At the r2SCAN level, Ce on Ge's site in GeSi3 [P-4m2] (an ordered alloy) shows a Ce–Si nearest-neighbour bond length for charge +1 of 2.72 Å, an off-centre displacement of the Ce atom at charge +1 of 1.03 Å, a Ce–Si nearest-neighbour bond length for charge -1 of 2.80 Å and an off-centre displacement of the Ce atom at charge -1 of 1.03 Å.